We ran r2SCAN+U on GdV2O4 (space group C2) and found that its nearest neighbours (V–O) is 2.04 Å and its nearest neighbours (Gd–O) is 2.24 Å.
We ran r2SCAN on AlV2O4 (space group I4_1/amd) and found that its nearest neighbours (Al–O) is 1.78 Å and its nearest neighbours (V–O) is 2.05 Å.
We ran r2SCAN+rVV10 on CuSbSe2 (space group R3m) and found that its nearest neighbours (Cu–Se) is 2.33 Å and its nearest neighbours (Sb–Se) is 2.79 Å.
We ran r2SCAN+rVV10 on BaPdAl (space group P4/nmm) and found that its nearest neighbours (Pd–Al) is 2.54 Å and its nearest neighbours (Ba–Pd) is 3.37 Å.
When PbS (space group Pnma) is calculated with r2SCAN+rVV10, the nearest neighbours (Pb–S) is 2.73 Å.
When Bi14PdBr16 (space group P-1) is calculated with r2SCAN+rVV10, the nearest neighbours (Bi–Br) is 2.74 Å and the nearest neighbours (Bi–Pd) is 2.96 Å.
When GeV4Se8 (space group I-4m2) is calculated with r2SCAN, the nearest neighbours (V–Se) is 2.40 Å and the nearest neighbours (Ge–Se) is 2.45 Å.
When La2SiO4Se (space group Pbcm) is calculated with r2SCAN, the nearest neighbours (Si–O) is 1.63 Å, the nearest neighbours (La–O) is 2.51 Å and the nearest neighbours (La–Se) is 3.05 Å.
When CrICl2 (space group C2/m) is calculated with r2SCAN+U+rVV10, the nearest neighbours (Cr–Cl) is 2.36 Å and the nearest neighbours (Cr–I) is 2.71 Å.
We ran r2SCAN on Ti5TaO12 (space group C2/m) and found that its nearest neighbours (Ti–O) is 1.91 Å and its nearest neighbours (Ta–O) is 1.98 Å.
We ran r2SCAN+rVV10 on AgCdAlTe3 (space group Cm) and found that its nearest neighbours (Al–Te) is 2.57 Å, its nearest neighbours (Ag–Te) is 2.75 Å and its nearest neighbours (Cd–Te) is 2.79 Å.
When LiSc2I6 (space group P-1) is calculated with r2SCAN+rVV10, the nearest neighbours (Sc–I) is 2.80 Å and the nearest neighbours (Li–I) is 2.93 Å.
When high-temperature hexagonal BaAl2O4 is calculated with r2SCAN, the nearest neighbours (Al–O) is 1.74 Å and the nearest neighbours (Ba–O) is 2.89 Å.
When Cd2Si2AsP3 (space group C2) is calculated with r2SCAN, the nearest neighbours (Si–P) is 2.26 Å, the nearest neighbours (Si–As) is 2.35 Å and the nearest neighbours (Cd–P) is 2.56 Å.
When La3P2 (space group R-3m) is calculated with r2SCAN+rVV10, the nearest neighbours (La–P) is 2.92 Å.
When SnGe3Te4 (space group R3m) is calculated with r2SCAN+rVV10, the nearest neighbours (Ge–Te) is 2.83 Å and the nearest neighbours (Sn–Te) is 2.98 Å.
When La4Zr3O12 (space group P1) is calculated with r2SCAN, the nearest neighbours (Zr–O) is 2.06 Å and the nearest neighbours (La–O) is 2.33 Å.
When luzonite-type Ga3AlAs4 is calculated with r2SCAN, the nearest neighbours (Al–As) is 2.45 Å and the nearest neighbours (Ga–As) is 2.46 Å.
We ran r2SCAN on CaCu2P2 (space group I4/mmm) and found that its nearest neighbours (P–P) is 2.30 Å, its nearest neighbours (Cu–P) is 2.37 Å and its nearest neighbours (Ca–P) is 3.05 Å.
We ran r2SCAN on high-temperature BaGeO3 and found that its nearest neighbours (Ge–O) is 1.72 Å and its nearest neighbours (Ba–O) is 2.65 Å.
When NaAg2RuBr8 (space group P2/m) is calculated with r2SCAN+rVV10, the nearest neighbours (Ru–Br) is 2.49 Å, the nearest neighbours (Ag–Br) is 2.66 Å and the nearest neighbours (Na–Br) is 2.88 Å.
When quadruple perovskite CaCu3Mn4O12 (space group Im-3) is calculated with r2SCAN, the nearest neighbours (Mn–O) is 1.90 Å, the nearest neighbours (Cu–O) is 1.93 Å and the nearest neighbours (Ca–O) is 2.53 Å.
When SnMoO2 (space group C2/m) is calculated with r2SCAN+rVV10, the nearest neighbours (Mo–O) is 2.13 Å and the nearest neighbours (Sn–O) is 2.30 Å.
When HfTeSe (space group C2/m) is calculated with r2SCAN+rVV10, the nearest neighbours (Hf–Se) is 2.66 Å and the nearest neighbours (Hf–Te) is 2.89 Å.
We ran r2SCAN on Hf2ZrN2 (space group R-3m) and found that its nearest neighbours (Hf–N) is 2.27 Å and its nearest neighbours (Zr–N) is 2.29 Å.
We ran r2SCAN+rVV10 on CaAg2RhCl8 (space group P2/m) and found that its nearest neighbours (Rh–Cl) is 2.36 Å, its nearest neighbours (Ag–Cl) is 2.55 Å and its nearest neighbours (Ca–Cl) is 2.65 Å.
When Sr3CuPtO6 (space group C2/c) is calculated with r2SCAN, the nearest neighbours (Cu–O) is 1.98 Å, the nearest neighbours (Pt–O) is 2.03 Å and the nearest neighbours (Sr–O) is 2.46 Å.
We ran r2SCAN on Si5O(PO4)6 (space group R-3) and found that its nearest neighbours (P–O) is 1.51 Å and its nearest neighbours (Si–O) is 1.59 Å.
When EuSn (space group Cmcm) is calculated with r2SCAN, the nearest neighbours (Sn–Sn) is 2.94 Å and the nearest neighbours (Eu–Sn) is 3.35 Å.
When Lu2Ru2O7 (space group Fd-3m) is calculated with r2SCAN, the nearest neighbours (Ru–O) is 1.99 Å and the nearest neighbours (Lu–O) is 2.18 Å.
When BaCrF5 (space group P2_12_12_1) is calculated with r2SCAN+U, the nearest neighbours (Cr–F) is 1.88 Å and the nearest neighbours (Ba–F) is 2.67 Å.
When Sr2NiCu (space group R3m) is calculated with r2SCAN+rVV10, the nearest neighbours (Ni–Cu) is 2.41 Å, the nearest neighbours (Sr–Cu) is 3.11 Å and the nearest neighbours (Sr–Ni) is 3.11 Å.